Compound & Space group & Functional & Result \\
\hline
SrFe2C2 & No. 139 & r2SCAN & incompressibility 104 GPa \\
C4H9NOS2 & No. 2 & r2SCAN+rVV10 shifted to the HSE06 gap & zero-frequency electronic refractive index 1.73; high-frequency dielectric constant 3.01; refractive index at a wavelength of 589 nm 1.76; long-wavelength Δn 0.159; optical birefringence at 589 nm 0.169; Abbe number 45 \\
Bi7Fe3Ti3O21 & Cm & r2SCAN+U & formation energy -1.95 eV atom⁻¹ \\
Y3Ga3AlGe2 & No. 189 & r2SCAN & ε″ (interband, 3 eV) 27; ε″ (interband, 5 eV) 6.2 \\